Formula & Space group & Method & Formation energy [eV/atom] & experiment \\
\hline
SnCa4Te5 & C2/m, no. 12 & r²SCAN+rVV10 & -1.6 & - \\
LiNbO3 & P63 & HSE06 & -2.6 & LiNbO3 (R3c): formation enthalpy -1338 kJ/mol \\
LaAl3Sn2O8 & Pn-3m & r²SCAN & -2.8 & - \\
ScHS & P42mc & r²SCAN & -1.6 & - \\